Calculations on the nearest metal to an H on metal at an O vacancy holding two H (charge 0) in amorphous InGaZnO$_{4}$ with HSE06 ΔSCF on r²SCAN geometries (remark: not checked against measurements; a learned potential made the glass; some sites aren't minima in HSE06; some sites include a lasting rearrangement of the glass) yield an average Zn 2p binding energy shift for 14 sites occupied by Zn, with respect to the Zn average in the defect-free film of 0.15 eV, a Zn 2p BE shift vs. the defect-free film's Zn mean (lowest of 14 Zn sites) of -0.48 eV, a ΔBE(Zn 2p) relative to the Zn mean in the defect-free film (max of 14 Zn sites) of 0.67 eV, a 1-sigma scatter of the Zn 2p core-electron binding energy shift (ΔCEBE) across 14 sites where the atom concerned is zinc of 0.32 eV, a chemical shift of the Zn 2p binding energy with respect to its average in the defect-free film, averaged over the 8 Zn atoms bound to 3 O and 1 H of 0.23 eV and a chemical shift of the Zn 2p binding energy with respect to its average in the defect-free film, averaged over the 3 Zn atoms bound to 4 O and 1 H of -0.31 eV.

Calculations on a Zn atom (neighbours O at 1.97, 2.01, 2.03 and 2.10 Å; H at 1.83 Å; nearest metal Zn at 2.85 Å; 1.83 Å from the defect) at interstitial H (charge -1; as H on metal; nearest metals Zn at 1.8 Å, In at 1.9 Å, Zn at 2.4 Å, In at 3.3 Å and Zn at 3.4 Å) in non-crystalline In–Ga–Zn oxide with [In]:[Ga]:[Zn] = 2:1:2 with HSE06 ΔSCF on r²SCAN geometries (remark: not checked against measurements; a learned potential made the glass; usually not the lowest form at this charge; without the cell's charged background, about 0.2 eV higher per unit of positive charge) yield a Zn 2p core-level binding energy shift relative to the Zn average in the defect-free film of -0.76 eV.

Calculations on a Zn atom (neighbours O at 1.88, 1.99, 2.03 and 2.08 Å; nearest metal Zn at 2.94 Å; 3.68 Å from the defect) at an O vacancy (charge +2; the missing O was bonded to 4 In; nearest metals In at 2.2 Å, In at 2.5 Å, In at 2.6 Å, In at 2.6 Å and Zn at 2.9 Å) in amorphous In-Zn-O with In:Zn = 1:3 with LAK ΔSCF on r²SCAN geometries (remark: not checked against measurements; a learned potential made the glass; without the cell's charged background, about 0.2 eV higher per unit of positive charge) yield a Zn 2p core-level binding energy shift relative to the Zn average in the defect-free film of 0.06 eV.

With HSE06 ΔSCF on r²SCAN geometries, we obtain for a Zn atom (with a share of the trapped electrons; neighbours O at 1.93, 2.00 and 2.07 Å; nearest metal In at 2.54 Å; 1.54 Å from the defect) at an O vacancy (charge 0; the missing O was bonded to 1 In and 3 Zn; nearest metals In at 1.5 Å, Zn at 1.5 Å, Zn at 2.4 Å, Zn at 2.9 Å and In at 3.5 Å) in non-crystalline In–Ga–Zn oxide with [In]:[Ga]:[Zn] = 5:1:6 (remark: not checked against measurements; a learned potential made the glass; it may ionize in a larger cell) a Zn 2p core-level binding energy shift relative to the Zn average in the defect-free film of -0.28 eV.